{"formula": "In3Te2", "sg": "P-3m1", "xc": "r2SCAN", "shear modulus of elasticity [GPa]": 4, "modulus of elasticity [GPa]": 11}
{"formula": "Ag2BeSnTe4", "sg": "I-42m", "case": "(102) slab, slab: large", "xc": "the study of adsorption in HSE06 (starting from r2SCAN's structures)", "energy of adsorption of CO from the Heyd–Scuseria–Ernzerhof (HSE06) functional [eV]": -0.65}